Simulation summary

Crystal & Symmetry & Method & Lightness in the CIE L*a*b* color space & CIELAB red-green coordinate a* & CIE 1976 b* coordinate & Chroma in the CIE L*a*b* colour space \\
\hline
Cs₃Tl₂AgBr₉ & P3̄m1, no. 164 & r²SCAN+rVV10 & 52 & 5 & 29 & 29 \\
YAuIn₂ & Cmcm, no. 63 & r2SCAN & 81 & 1 & 1 & 1 \\
IrCuZn & C2/m & r2SCAN & 80 & 0.00 & 0.00 & 1 \\
SrPtBi₂ & Cmmm, no. 65 & r²SCAN+rVV10 & 74 & -1 & 4 & 5 \\